Crystal	Space group	Theory	Remark	Formation energy per atom [eV per atom]
tetragonal La2As4O8BrCl	#139	r2SCAN	-	-1.78
triclinic C11H24Cl6Al2Te2	#2	r²SCAN+rVV10	doubtful: it includes the strain energy of another functional's geometry	-0.45
rhombohedral RbK4LiAs2	#166	HSE06	-	-0.42
Fe3Mo	Pm-3n	PET-OMat-S (machine-learned potential)	-	0.10
trigonal In3AlGa2N3Sb3	#157	LDA	doubtful: it includes the strain energy of another functional's geometry	-0.09
monoclinic MgGaAlS3Se	#8	r2SCAN	-	-1.18
trigonal TiReSTe3	#156	r²SCAN+rVV10	-	-0.39
orthorhombic PbCaZnS3	#63	r2SCAN	-	-1.28
trigonal NaGeBiTe3	#156	SCAN	doubtful: it includes the strain energy of another functional's geometry	-0.36
mitrofanovite Pt3Te4	-	rVV10	-	-0.33
monoclinic In6Te2S	#12	r2SCAN	doubtful: it includes the strain energy of another functional's geometry	-0.30
CaLaAuSSe2	Cmcm	WC	-	-1.57
orthorhombic SrCu2SiTe4	#23	optB88-vdW	doubtful: it includes the strain energy of another functional's geometry	-0.38
orthorhombic SrAuGe2	#63	PBEsol	-	-0.55
AcInOS2	P4/nmm	r2SCAN	-	-2.10
monoclinic SnPb2STe2	#12	PBEsol	-	-0.37